Crystal, Case, Functional, Smallest Zr–O_carboxyl WBI, Highest Zr–O(carboxyl) Wiberg bond order, Wiberg bond index between Zr and the amine N of the ligand, Minimum zirconium–hydroxide Wiberg bond index, Highest Wiberg bond index (WBI) between Zr and a hydroxide ligand, WBI_min(Zr–OH2)
uncharged aqueous species [Zr(C4H5NO4)(OH)2(H2O)2], "distorted pentagonal bipyramidal, singlet, ligand bound by 1 amine N and 2 carboxyl O; ligand, in any protonation state: L-aspartate", ωB97M-V/SMD//B3LYP-D4 with no outer waters, 0.46, 0.49, 0.35, 0.81, 0.88, 0.28